First-principles data

## gallium nitride, B_Ga-Mn_Ga pair, charge +1, spin 3/2, about C1 symmetry, nucleus: B with 4 N at 1.65 to 1.67 Å, part of the defect, 3.15 Å from the atom with the most spin
PBEsol on HSE06 geometries results
isotropic ¹¹B hyperfine coupling a: 5.49 MHz
axial ¹¹B hyperfine coupling b (A∥ = a + 2b): 1.02 MHz
quadrupole coupling eQVzz/h of ¹¹B: 0.17 MHz
net spin on the atom (in its Voronoi cell): 0.018 electrons

## dititanium nitride [P4₂/mnm, No. 136], Cr_Ti
r2SCAN results
remark: not checked against measurements
solution energy (against bulk Cr and bulk Ti): 1.73 eV

## self-supporting (101)-cut sheet of tetragonal anatase (I41/amd) TiO₂ made up of 6 layers of cations, 1 Hf_Ti in a bare 2×1 cell of 39 Å², dopants in the first subsurface cation layer
r²SCAN+rVV10 results
remark: this method missed its lab check
segregation energy from the film's middle (negative if favorable): -0.043 eV per Hf

## tantalum nitride [P6̄2m, No. 189], ε phase, uniaxial tension along [21̄1̄0], other stresses relaxed
r2SCAN results
transverse strain (along [0001], at 1% tensile strain): -0.2 %
transverse strain (along [0001], at 2.5% tensile strain): -0.4 %
transverse strain (along [0001], at 5% tensile strain): -0.7 %
transverse strain (along [0001], at 7.5% tensile strain): -1.0 %
transverse strain (along [0001], at 10% tensile strain): -1.3 %
transverse strain (along [0001], at 12.5% tensile strain): -1.5 %